{"compound": "GdNb₂O₆", "space_group": "P-1", "method": "r2SCAN", "bulk modulus [GPa]": 124}
{"compound": "La2AgGaSe5", "space_group": "Cmc21", "method": "r2SCAN+rVV10", "bulk modulus [GPa]": 61}